V4Fe3CoPt2Ni6 in C2 | DFT-r2SCAN | net magnetization: 0.87 Bohr magnetons per atom
Co6BSn2 in Fm-3m, #225, (111) surface, slab thickness = 4.3 Å | DFT-PBEsol | net magnetization: 0.65 Bohr magnetons per atom
UO2Br, freestanding sheet | PBEsol+U+D4 | net magnetization: 0.25 Bohr magnetons per atom
La2FePdO6 in R-3, (11-20) surface, 8.5 Å film | DFT-HSE06 (remark: not the ground state) | net magnetization: 0.40 Bohr magnetons per atom